Calculated properties

| Formula | Symmetry | Case | lab value | Method | Remark | Result |
|---|---|---|---|---|---|---|
| F5 In1 Mg1 | Immm, #71 | - | - | r2SCANh | - | computed smallest direct gap 6.122 eV |
| Ca2LaGaCu2Se6 | Pm | - | - | DFT-HSE06 | - | computed smallest direct gap 0.808 eV |
| Sn2ZrS4Se2 | C2/m | - | - | HSE06+D3(BJ) | - | computed smallest direct gap 1.244 eV |
| Al2 Ba1 O6 Zr1 | P2_1/c, #14 | biaxial ε∥ = +2.4%, (001) plane | - | mBJ | - | computed smallest direct gap 5.359 eV |
| C8H10O4 | P2_1, #4 | - | - | HSE06+D3 | - | computed smallest direct gap 6.704 eV |
| Mg4 Pb4 S1 Se4 Te3 | P1, #1 | - | - | DFT-HSE06 | - | computed smallest direct gap 1.143 eV |
| HfZrTi2O8 | P-42m | - | - | DSH | - | computed smallest direct gap 4.822 eV; median energy of the optical transitions 9.148 eV |
| ordered Y2S0.5Te2.5 | C2/m, #12 | - | - | DFT-HSE06 | doubtful | computed smallest direct gap 0.358 eV |
| Ge2 Ni3 Si1 Ti3 | Imm2, #44 | in the Ti3Pt3Ge2Si lattice | - | DFT-r2SCAN | - | computed smallest direct gap 0.766 eV |
| BeZn2Se2Te | P3m1 | +2.25% biaxial strain in the (10-10) plane | - | DFT (LDA) | - | computed smallest direct gap 0.217 eV |
| Bi1 P1 Sr2 Zn1 | Cmc2_1, #36 | at 4 gigapascals | - | HSE12 | - | computed smallest direct gap 0.625 eV |
| ordered Ge0.75Si0.25 | C2/m, #12 | +0.5% uniaxial strain parallel to [100] | - | HSE06@PBE | - | computed smallest direct gap 1.099 eV |
| C6H2F4 | P2_1/c, #14 | - | - | PBEsol+D3(BJ) | - | computed smallest direct gap 4.064 eV |
| CO2-III | Cmce | - | - | DD-RSH-CAM | - | computed smallest direct gap 12.90 eV |
| CdMg7S6Se2 | P3m1 | +1% biaxial strain in the (0001) plane | - | MS0 | - | computed smallest direct gap 3.049 eV |
| Cu3Al3SiSe8 | P-4 | - | - | DFT-PBEsol | - | computed smallest direct gap 1.299 eV |
| C2H12Ga2N2 | P21/c | - | - | HSE06+D3(BJ) | - | computed smallest direct gap 6.096 eV |
| vacancy-ordered double perovskite Rb2PtCl6 | Fm-3m, #225 | biaxial ε∥ = +1%, (001) plane | - | GW (G0W0 from HSE06) | - | computed smallest direct gap 4.819 eV |
| Hf1 O1 Se1 | P4/nmm, #129 | (110) biaxial strain, ε∥ = -2.25%, ε⊥ = 0 | - | DFT-HSE06 | - | computed smallest direct gap 1.364 eV; energy relative to the unstrained cell 18.85 meV/atom; mean in-plane stress, positive in tension -9.735 GPa |
| C2H3N | P2_1/c, #14 | at 3 gigapascals | - | DD-r2SCANH | - | computed smallest direct gap 10.06 eV |
| C16H4Cl4N4 | P-1 | at 1.5 GPa | - | HISS | - | computed smallest direct gap 2.461 eV |
| H4 O2 S1 Se1 Si2 | Pc, #7 | - | - | DFT-r2SCAN | - | computed smallest direct gap 3.566 eV |
| F2 K1 O8 Rb1 Se2 | P1, #1 | biaxial ε∥ = -2%, (010) plane | - | HSEsol | - | computed smallest direct gap 5.200 eV |
| Be3 Cd3 S2 Se4 | P3m1, #156 | - | - | DFT-HSE06 | - | computed smallest direct gap 2.084 eV; hole mass (harmonic mean over directions) 0.556 m_e |
| La2AgAs2O | C2/m | +1.6% uniaxial strain along [001], other dimensions held | - | DFT-HSE06 | - | computed smallest direct gap 0.517 eV; energy relative to the unstrained cell 1.814 meV/atom; uniaxial stress, positive in tension 1.569 GPa |
| Ge1 I3 | R-3, #148 | - | - | PBEsol+D3 | - | computed smallest direct gap 1.513 eV |
| As2 F2 O6 Zr1 | P-3m1, #164 | - | - | GW (G0W0 from HSE06) | - | computed smallest direct gap 7.421 eV |
| In2 S3 | Pnma, #62 | - | In2 S3 (β, I41/amd): smallest direct gap = 2.03 eV (300 K, optical) | HSEsol | - | computed smallest direct gap 2.252 eV |
| F4 Nb3 O8 V1 | Pmm2, #25 | - | - | DFT-HSE06 | - | computed smallest direct gap 3.195 eV |
| Br1 Rh1 Te1 | P3m1, #156 | - | - | vdW-DF2 | - | computed smallest direct gap 1.063 eV |
| NaBaAgGeS4 | I-4 | on the lattice of NaBaAgSnS4 | - | DFT-HSE06 | - | computed smallest direct gap 2.895 eV; hole mass (harmonic mean over directions) 1.079 m_e |
| Ba2 Bi1 Hg1 Sb1 | Cmc2_1, #36 | biaxial ε∥ = +0.75%, (001) plane | - | DFT-HSE06 | - | computed smallest direct gap 0.258 eV |